Simulation summary

When Mn₃N (P6₃22) ((101̄0) in-plane biaxial strain of +0.8%) is calculated with GGA-PBEsol, the calculated band gap is 0.00 eV.

We ran DFT-LDA on Mo₂IrPt₅ (Amm2) ((001) in-plane biaxial strain of -1%) and found that its calculated band gap is 0.00 eV.

When HgMg₄S₃Se₂ (Imm2) is calculated with MS-PBEl, the calculated band gap is 2.22 eV.

When Zn₂Al (Immm) is calculated with r²SCAN, the calculated band gap is 0.00 eV.